Simulation summary

CoPtNi (P4/nmm, no. 129) by WC => D(E) averaged from about 0.4 eV below to about 0.4 eV above E$_{F}$ 1.240 states/eV per atom, spin polarization near the Fermi level -53.15 %, maximum site-projected spin moment 1.738 Bohr magnetons
PtNiSi$_{2}$ (Pm, no. 6) by RPBE => D(E) averaged from about 0.4 eV below to about 0.4 eV above E$_{F}$ 0.323 states/eV per atom